Calculated properties

Crystal, Space group, Case, Theory, Remark, Result
In2O3 in the amorphous phase, -, "O atom (bonded to 4 In; 3.61 Å from the defect) at interstitial H (charge +1; as a hydroxyl; nearest metals In at 2.4 Å, In at 2.4 Å, In at 2.5 Å, In at 2.7 Å and In at 3.5 Å)", r²SCAN, "not checked against measurements; a learned potential made the glass; the structure isn't a minimum in HSE06; without the cell's charged background, about 0.2 eV higher per unit of positive charge; with the core hole its sign may differ", O 1s BE shift (initial state only) vs. mean O BE of the defect-free film 0.14 eV; initial-state ΔBE(O 1s) vs. the same atom without the defect 0.17 eV
gas-phase dissociative ionization e⁻ + SiMe2F(NHSiMe3) → SiMe2(NHSiMe3)⁺ + F + 2 e⁻, -, -, CCSD(T)//ωB97X-D3(BJ), not checked against measurements, thermodynamic energy threshold E_thr at 0 K 12.43 eV
"HfO2 (orthorhombic, Pca21, polar) with 1.56% of the anions replaced by N and 1.56% by H", -, "fully relaxed Hf32O62NH supercell, single-domain, x_1 along the long axis and x_3 along P, with P referenced to fluorite", PBEsol, not checked against measurements, piezoelectric constant e33 -1.16 C m⁻²; piezoelectric constant e31 -1.45 C m⁻²; piezoelectric constant e32 -1.36 C m⁻²; piezoelectric constant e15 -0.22 C m⁻²; piezoelectric constant e24 0.64 C m⁻²
"W(110)-(2×1)-O (0.5 ML, threefold hollow sites) after adsorption of 7.1 F atoms/nm²", -, "reaction F(g) → F(surface), 1.13 nm² surface cell", RPBE//r²SCAN+rVV10, "r2SCAN+rVV10 missed its lab check; a rebuilt layer, which a real surface needn't reach", ΔEr averaged over coverage from 0 to this value -4.17 eV
the reaction Ru(CO)4* → Ru(CO)3* + CO* on Ru(0001) precovered with 9.8 H per nm², -, 1.02 nm² cell, rev-vdW-DF2, this method missed its lab check on clean surfaces' barriers, TS energy vs. gas-phase reactant -3.38 eV
monoclinic hafnia, "P21/c, monoclinic", "Ti_Hf–Sn_Hf, charge +1, spin 1/2, about C1 symmetry, nucleus: Hf with 7 O at 2.03 to 2.23 Å, 2.23 Å from the atom with the most spin", HSE06, -, site spin magnetisation (Voronoi-cell integration) -0.010 electrons; Np↑ − Np↓ in the atom's PAW sphere -0.001 electrons; d-orbital spin population in the atom's PAW sphere -0.010 electrons
cubic ordered AlSb0.125As0.875, "F-43m, cubic", "Mo_i, alloy with an ordered atomic arrangement", HSE06, a lower state may be missing; this method missed its lab check on levels, "E_ZPL (hole capture, initial charge 0) 0.93 eV; lattice reorganization energy λ (h⁺ capture, initial q = 0) 0.20 eV; mean phonon energy ħω for hole capture at q = 0 34 meV; lower limit of the Huang-Rhys parameter for hole capture at q = 0 5.9; classical energy barrier for hole capture by multiphonon emission at charge 0 0.67 eV; Eem (radiative h⁺ capture, initial charge 0) 0.73 eV"
the reaction SiH3N(CH3)2* → N(CH3)2* + SiH3* on Si-terminated tetragonal WSi2(112) precovered with 4.0 N(CH3)2 per nm², -, 1.24 nm² cell, harmonic transition-state theory on RPBE//rev-vdW-DF2, "only an estimate, as no saddle converged; may be too fast, as any rise to the separated fragments isn't counted", "log10 of the probability of reaction per impinging gas molecule at 300 °C, provided the layer does not block it -37.6"
tetragonal rutile stannic oxide, -, "F_O–Al_Sn, charge +1, spin 1/2, about Cs symmetry, nucleus: Sn with 6 O at 2.03 to 2.24 Å, 2.24 Å from the atom with the most spin", r²SCAN on HSE06 geometries, the isotropic part lacks core polarization, isotropic ¹¹⁹Sn hyperfine coupling constant A_iso 104 MHz; anisotropic ¹¹⁹Sn hyperfine coupling constant b (A∥ = a + 2b) 5.51 MHz
the reaction Ni(CH2CHCH2)Cp(g) + (CH3)2NNH2(g) → Ni(s) + 8/3 CH3CHCH2(g) + 2 HCN(g), -, -, rev-vdW-DF2, "this method missed its lab check, putting depositions too far uphill", electronic energy of reaction 0.77 eV; reaction free energy at 200 °C with each gas at 1 bar -1.76 eV; reaction free energy at 300 °C with each gas at 1 bar -2.23 eV; reaction free energy at 400 °C with each gas at 1 bar -2.71 eV
amorphous In-Ga-Zn oxide (In:Ga:Zn = 3:1:1), -, "O atom (bonded to 3 In; 3.29 Å from the defect) at an O vacancy (charge 0; the missing O was bonded to 4 In; nearest metals In at 1.8 Å, In at 1.9 Å, In at 2.3 Å, In at 2.8 Å and Zn at 3.8 Å)", HSE06 on r²SCAN geometries, such values missed their lab check; a learned potential made the glass; the structure isn't a minimum in HSE06; includes a lasting rearrangement of the glass, nuclear quadrupole coupling constant C_Q of ¹⁷O 3.93 MHz
aqueous cleavage of the Si-Si bond of SiH(OSiH3)2-SiH3 (a cluster model of silicon's native oxide) by OH⁻ with N(CH3)4⁺, -, "reactants plus 3 explicit H2O, preformed etchant complex conc. 1 M, associative mechanism", ωB97M-V/SMD//B3LYP-D4, this method missed its lab check, gas-phase electronic contribution to the activation free energy at 25 °C -49.9 kJ mol⁻¹; continuum solvation correction ΔΔG_solv to the free-energy barrier at 25 °C 13.0 kJ mol⁻¹; ZPE correction to the activation free energy at 25 °C 3.6 kJ mol⁻¹; finite-temperature enthalpy correction to the Gibbs free energy barrier (without ZPVE) at 25 °C -2.4 kJ mol⁻¹; −TΔS contribution to ΔG‡ at 25 °C 64.7 kJ mol⁻¹
InGaZnO4, P2/m, "Hf on In's site next to a vacancy of Ga, with its cations ordered, on the In site with 6 O neighbours at a mean 2.19 Å, net spin 1 μB at charge +1 and 2 μB at charge 0, in a metastable form at charge +1", HSE06, "may be a broken-symmetry spin state; one charge is never the lowest (negative U); the carrier's state changes on the way, so the curve is extrapolated; from an extrapolated curve; such barriers missed their lab check, and real ones can be far lower", "classical barrier for electron capture at charge state +1 (configuration-coordinate diagram) 0.59 eV; Marcus-theory energy barrier to electron capture, initial charge +1 0.75 eV"
"Ge(110), with one H on each top Ge atom, after replacing 2.2 H per nm² by Cl", -, "reaction H(surface) + 1/2 Cl2(g) → Cl(surface) + 1/2 H2(g), 1.36 nm² cell", HSE06//r²SCAN+rVV10, r2SCAN+rVV10 missed its lab check on metals, ΔEr averaged over coverage from 0 to this value -1.48 eV
a free-standing (001) film of 2 cation layers cut from tetragonal (P42/nmc) ZrO2, -, "indexed on a 3.6 × 3.6 × 5.2 Å cell, with 2 H2O taken up on each face per 26 Å² cell", HSE06 on r²SCAN+rVV10 geometries, not checked against measurements; it may have no barrier to the lower form; sensitive to the arrangement of H; only metastable, "magnitude of the vacuum potential step across the slab 0.65 eV; ionisation potential shift relative to the clean slab (measured from the bulk valence band maximum, averaged over the two faces) -1.66 eV"
AlI3 adsorbed on the Al-terminated Al3Ti(110) surface precovered with 17.1 Al atoms/nm², -, surface cell area 1.4 nm², RPBE//rev-vdW-DF2, the same calculation in rev-vdW-DF2 missed its lab check on clean surfaces; the surface itself rearranges; an adsorbed state may be short-lived; it may split as it lands, change in E_ads with respect to the pristine surface (positive = less strongly bound) 0.81 eV
amorphous indium gallium zinc oxide with an atomic ratio of In:Ga:Zn = 1:2:1, -, "H atom (of a hydroxyl; nearest O at 0.968 and 2.55 Å; its O has In at 2.26 Å (which has 6 O), Zn at 2.34 Å (5 O), Zn at 2.42 Å (5 O), In at 2.64 Å (6 O)) at interstitial H (charge -1; as a hydroxyl; nearest metals In at 2.5 Å, Zn at 2.6 Å, In at 2.7 Å, In at 2.7 Å and Zn at 2.8 Å)", r²SCAN, "such values missed their lab check, which had only other elements; a learned potential made the glass; it may ionize in a larger cell; metals trap two of the electrons, and in HSE06 such forms are almost never as stable as charge +1; includes a lasting rearrangement of the glass", quadrupolar coupling C_Q(²H) 0.295 MHz; η (EFG) 0.04
zinc(II) oxide (ZnO), -, "Ca_Zn, neutral charge state", HSE06 (partly with r²SCAN force constants) + T-matrix, not checked against measurements, lowest phonon scattering resonance frequency (sharp or broad) from phase-shift analysis 2.8 THz
shorted FeCAP made of (001)-oriented Pca21 ZrO2 and W(110) electrodes, -, "8 cation planes thick, bcc W strained to fit the film, abrupt single-domain model, polarization counted from cubic fluorite, with 1/2 N added for each outermost cation at its top interface", TASK on r²SCAN+rVV10 geometries, "not checked against measurements; such voltages were far off in lab checks, mostly with the wrong sign", "built-in bias Vbi (TE minus BE electron barrier, D = 0) -0.23 V"
ordered Hf0.5Zr0.5O2, "Pc, monoclinic", "H_i–La_Zr, polar o-phase, (001) planes stacked Hf/Zr/Hf/Zr, q = -2", r²SCAN, -, average Bader charge of 2 O atoms 3.1 Å from the defect center -1.35 e; average Bader charge of 3 O atoms 3.3 Å from the defect center -1.33 e; net Bader charge of one oxygen atom located 3.4 Å from the centre of the defect -1.35 e; net Bader charge of one oxygen atom located 3.5 Å from the centre of the defect -1.35 e; net Bader charge of one oxygen atom located 4.3 Å from the centre of the defect -1.31 e; net Bader charge of one oxygen atom located 5.0 Å from the centre of the defect -1.33 e
amorphous indium gallium zinc oxide with an atomic ratio of In:Ga:Zn = 1:3:6, -, "O atom (bonded to 2 Ga and 2 Zn; 3.73 Å from the defect) at an O vacancy (charge 0; the missing O was bonded to 1 In, 1 Ga and 2 Zn; nearest metals Zn at 1.6 Å, Zn at 1.7 Å, In at 2.2 Å, Ga at 2.4 Å and Zn at 2.8 Å)", HSE06 on r²SCAN geometries, such values missed their lab check; a learned potential made the glass, nuclear quadrupole coupling constant C_Q of ¹⁷O 4.51 MHz
clean GaN(10-10) slab, -, "band of the antisymmetric Ga-N stretch of N bonded to three Ga and Hf (mixed with the skeletal bend at Ga bonded to four N; the 3rd highest in wavenumber of 3 such; 3 modes per cell) at the reacting site after the step Hf(NMe2)4 → Hf(NMe2)3* + NMe2*, cell area 1.0 nm²", r²SCAN+rVV10, the product may have lower forms, mean harmonic wavenumber weighted by IR intensity 496 cm-1; harmonic frequency with H replaced by D 478 cm-1
a-InGaO (In:Ga = 2:1), -, "O atom (bonded to 4 In; 3.12 Å from the defect) at an O vacancy holding one H (charge +1; as H on metal; the missing O was bonded to 2 In and 1 Ga; nearest metals In at 1.9 Å, Ga at 2.0 Å, In at 2.5 Å, In at 3.4 Å and In at 3.4 Å)", LAK on r²SCAN geometries, "such values missed their lab check; a learned potential made the glass; the sign means little, as η is near 1", nuclear quadrupole coupling constant C_Q of ¹⁷O -1.68 MHz
Co, Fm-3m, "step along [010] on the (100) surface, unreconstructed, one layer high, from the vicinal (501) surface with terraces 8.7 Å wide", r²SCAN+rVV10 on rescaled PBEsol geometries, such dipoles came out smaller than the few measured ones, step-induced dipole moment μ per edge repeat (μ > 0 lowers the work function) 0.106 D